Formula  Symmetry  Case  Theory  Remark  Result
B2 PdAl  -  Si-for-Pd substitution (Si_Pd), 1 in 16  r2SCAN+SOC  -  density of states within about 0.4 eV of the Fermi level 0.278 states/eV per atom
Mg2RhIn3  Pmma  neutral Mg-on-In antisite defect (Mg_In) (8-fold site), 24-atom cell  SCAN  -  density of states within about 0.4 eV of the Fermi level 0.358 states/eV per atom
ScMnGe  P31m  neutral C interstitial, 27-atom cell  r²SCAN  -  density of states within about 0.4 eV of the Fermi level 0.583 states/eV per atom; spin polarisation near the Fermi level -34.08 %; net spin moment of the cell 31.71 μB; largest spin moment on one atom 3.782 μB
hcp Y  P63/mmc  -  r²SCAN  -  density of states within about 0.4 eV of the Fermi level 1.620 states/eV per atom
Mg4La2PdAu  Amm2  neutral La-on-Mg antisite (next to 1 Au, 5 La, 4 Mg and 2 Pd), 32-atom cell  HSE  -  density of states within about 0.4 eV of the Fermi level 0.529 states/eV per atom
RuCuSn4  Fmmm  Pb substituting for Sn, 1 in 16  r²SCAN  -  density of states within about 0.4 eV of the Fermi level 0.373 states/eV per atom
TaNb2N3  P-3m1  neutral Ta monovacancy (V_Ta), 48-atom cell  r²SCAN  -  density of states within about 0.4 eV of the Fermi level 0.213 states/eV per atom
BaNi3Ga2  P-1  Rb-for-Ba substitution (Rb_Ba), 1 in 4  rev-vdW-DF2  -  density of states within about 0.4 eV of the Fermi level 0.701 states/eV per atom
Sc5Si3  P6_3/mcm  In-for-Sc substitution (In_Sc) (8-fold site), 1 in 30  r2SCAN+SOC  -  density of states within about 0.4 eV of the Fermi level 0.603 states/eV per atom
BaPdAgSb2  Cmme  -  mBEEF  -  density of states within about 0.4 eV of the Fermi level 0.367 states/eV per atom
Ca2MgAu4Ga3  P-4m2  neutral Au-on-Ga antisite defect (Au_Ga) (4-fold site), 30-atom cell  HSE  -  density of states within about 0.4 eV of the Fermi level 0.363 states/eV per atom
Ti3Nb2Al2  R-3m  neutral Nb-on-Ti antisite defect (Nb_Ti) (next to 6 Al, 2 Nb and 6 Ti), 28-atom cell  HSE  -  density of states within about 0.4 eV of the Fermi level 0.760 states/eV per atom
Ti3Rh4Au  R-3m  neutral Au monovacancy (V_Au), 32-atom cell  HSE12s  -  density of states within about 0.4 eV of the Fermi level 0.469 states/eV per atom
HfRh6Si4  P-6m2  Ir substituting for Rh (5-fold site), 1 in 18  HSE  -  density of states within about 0.4 eV of the Fermi level 0.269 states/eV per atom
ytterbium phosphide  Fm-3m  -  GGA-PBEsol  -  density of states within about 0.4 eV of the Fermi level 4.872 states/eV per atom
Ca2Ag4Zn3Al  P-4m2  neutral Ag monovacancy (V_Ag) (site 2 of 3), 30-atom cell  r²SCAN  doubtful  density of states within about 0.4 eV of the Fermi level 0.403 states/eV per atom
Rb5Hg19  I4/m  Cd-for-Hg substitution (Cd_Hg) (4-fold site), 1 in 19  v2-sregTM  -  density of states within about 0.4 eV of the Fermi level 0.380 states/eV per atom
ScZrRh2  P4/mmm  W substituting for Sc, 1 in 8  r2SCAN+SOC  -  density of states within about 0.4 eV of the Fermi level 0.632 states/eV per atom
La6Sc3Pd2Ir10Sb9  P2  far pair  r2SCAN+SOC  -  density of states within about 0.4 eV of the Fermi level 0.590 states/eV per atom
YbPdPb  P-62m  Au-for-Pd substitution (Au_Pd) (next to 3 Pb and 6 Yb), 5.56% Au  mBEEF  -  density of states within about 0.4 eV of the Fermi level 0.437 states/eV per atom
Hf2Zr2NbS10  P-3m1  neutral S monovacancy (V_S) (site 3 of 5), 45-atom cell  r2SCAN+D3(BJ)  -  density of states within about 0.4 eV of the Fermi level 0.363 states/eV per atom
Ta15Ru  Pm-3m  neutral Ta monovacancy (V_Ta) (site 2 of 4), 32-atom cell  TM  -  density of states within about 0.4 eV of the Fermi level 1.132 states/eV per atom
LaRh2CoB  P4/mmm  -  r²SCAN  -  density of states within about 0.4 eV of the Fermi level 0.380 states/eV per atom; spin polarisation near the Fermi level -69.24 %; largest spin moment on one atom 1.144 μB
AgCu3Al3  R3m  -  GGA-PBEsol  -  density of states within about 0.4 eV of the Fermi level 0.295 states/eV per atom
Ti2Ni2GeSi  Pmc2_1  -  HISS  -  density of states within about 0.4 eV of the Fermi level 0.198 states/eV per atom
Hf3VS4Se4  Pm  P-for-Se substitution (P_Se) (site 3 of 4), 25% P  DFT-LDA  -  density of states within about 0.4 eV of the Fermi level 0.314 states/eV per atom; net spin moment of the cell 0.001 μB; largest spin moment on one atom 0.001 μB
InAl2N2As  Cm  S-for-N substitution (S_N) (site 1 of 4), 1 in 12  GGA-PBEsol  -  density of states within about 0.4 eV of the Fermi level 0.090 states/eV per atom
MnAuCuAl  F-43m  neutral Al monovacancy (V_Al), 32-atom cell  GGA-PBEsol  -  density of states within about 0.4 eV of the Fermi level 0.409 states/eV per atom; spin polarisation near the Fermi level -22.58 %; net spin moment of the cell 29.58 μB; largest spin moment on one atom 3.708 μB
Cr4Ga  I4/m  vanadium-for-Cr substitution, 5% V  mBEEF  doubtful: the average over energy may be far from the value at the Fermi level itself, and can even change the other way  density of states within about 0.4 eV of the Fermi level 0.665 states/eV per atom
MoNi2Si2  P4/mbm  As-for-Si substitution (As_Si), 1 in 12  GGA-PBEsol  -  density of states within about 0.4 eV of the Fermi level 0.303 states/eV per atom
Ti2Nb3Ta2C7  Cm  -  MS-B86bl  -  density of states within about 0.4 eV of the Fermi level 0.322 states/eV per atom
Co2FeSi  Fm-3m  Ag-for-Fe substitution (Ag_Fe), 1 in 8  GGA-PBEsol  -  density of states within about 0.4 eV of the Fermi level 0.892 states/eV per atom; spin polarisation near the Fermi level -55.88 %; net spin moment of the cell 38.73 μB; largest spin moment on one atom 2.838 μB